Computed values

Q: What does r2SCAN give for O12 Rb2 Te3 U1 in R3̄m?
A: The V<sub>zz</sub> at the Rb nucleus is -0.56 ×10²¹ V/m², the η<sub>Q</sub>(Rb) is 0.00, the magnitude of C<sub>Q</sub>(Rb) is 1.81 MHz, the maximum rubidium nuclear quadrupole resonance (NQR) frequency is 0.904 MHz, the V<sub>zz</sub> at the Te nucleus is -10.6 ×10²¹ V/m² and the η<sub>Q</sub>(Te) is 0.53.